Ga2HfTiZr8 (I4/mmm) by r²SCAN → density 7.116 g/cm³, mean distance to the nearest neighbour 3.025 Å, lattice constant a 4.435 Å, lattice constant c 26.00 Å, mean distance from Ti to its 12 nearest neighbours 3.117 Å, mean distance from Hf to its 12 nearest neighbours 3.117 Å